Task: estimate the PBEsol result for thortveitite-type copper diarsenate.
Answer: net moment 0.16 μB per atom

Q: What does mBEEF give for UPtSn (space group P$\bar{6}$2m, No. 189)?
A: The net moment is 0.97 μB per atom.

Task: estimate the HSE06 result for RbKMoCl$_4$Br$_2$ (space group C2, No. 5) (-1.2% uniaxial strain along [001]).
Answer: net moment 0.22 μB per atom

Task: estimate the LDA+SOC result for Ca$_2$IrAlO$_6$ (space group C2/m, No. 12).
Answer: net moment 0.00 μB per atom